1. Tl5GaCl8 (F-43m): DFT-r2SCAN r²SCAN energy gap without spin-orbit interaction 3.71 eV
2. Rb₂MgIBr₃ (Immm, No. 71): DFT-r2SCAN r²SCAN energy gap without spin-orbit interaction 4.11 eV
3. CsNpO₄ (P4/mmm, No. 123): DFT-r2SCAN r²SCAN energy gap without spin-orbit interaction 1.01 eV
4. Rb2Mg3Cl8 (C2/m): DFT-r2SCAN r²SCAN energy gap without spin-orbit interaction 5.61 eV
5. C₁₂H₁₄N₂O₅ (P1̄, No. 2): DFT-r2SCAN r²SCAN energy gap without spin-orbit interaction 2.54 eV
6. SrAsH (P2₁/m, No. 11): DFT-r2SCAN r²SCAN energy gap without spin-orbit interaction 0.91 eV
7. AcRh(BO3)2 (R-3): DFT-r2SCAN r²SCAN energy gap without spin-orbit interaction 2.22 eV
8. K2NaLiO2 (Ibam): DFT-r2SCAN r²SCAN energy gap without spin-orbit interaction 3.44 eV
9. C₂₄H₂₄N₁₀O₂Pd (P1̄, No. 2): DFT-r2SCAN r²SCAN energy gap without spin-orbit interaction 1.98 eV
10. (BIBr₂)(BI₃) (Pm, No. 6): DFT-r2SCAN r²SCAN energy gap without spin-orbit interaction 2.87 eV
11. AuScO2 (R-3m): DFT-r2SCAN r²SCAN energy gap without spin-orbit interaction 2.22 eV
12. C₄H₈AgNO₄S₂ (P2₁/c, No. 14): DFT-r2SCAN r²SCAN energy gap without spin-orbit interaction 2.67 eV
13. Ba2LaGaTe5 (Cmc21): DFT-r2SCAN r²SCAN energy gap without spin-orbit interaction 0.67 eV
14. Ba₆Sn₇S₂₀ (C2/c, No. 15): DFT-r2SCAN r²SCAN energy gap without spin-orbit interaction 1.96 eV
15. Na₂ZnSi₂O₆ (Fdd2, No. 43): DFT-r2SCAN r²SCAN energy gap without spin-orbit interaction 4.61 eV
16. C₁₂H₁₄I₂N₂ (P2₁/c, No. 14): DFT-r2SCAN r²SCAN energy gap without spin-orbit interaction 1.35 eV
17. C14H13N5O5 (P-1): DFT-r2SCAN r²SCAN energy gap without spin-orbit interaction 1.91 eV
18. MgAl₆O₁₀ (Cm, No. 8): DFT-r2SCAN r²SCAN energy gap without spin-orbit interaction 3.76 eV
19. Rb₂KAsBr₆ (Fm3̄m, No. 225): DFT-r2SCAN r²SCAN energy gap without spin-orbit interaction 3.19 eV
20. AcTeCl (Pnma): DFT-r2SCAN r²SCAN energy gap without spin-orbit interaction 1.63 eV
21. NaAlSn2F8 (P-1): DFT-r2SCAN r²SCAN energy gap without spin-orbit interaction 4.63 eV
22. C8H13Cl2N5O4Zn (P-1): DFT-r2SCAN r²SCAN energy gap without spin-orbit interaction 3.54 eV
23. CaPdTeO6 (P-31c): DFT-r2SCAN r²SCAN energy gap without spin-orbit interaction 2.24 eV
24. Na₄BeP₂ (R3̄m, No. 166): DFT-r2SCAN r²SCAN energy gap without spin-orbit interaction 1.49 eV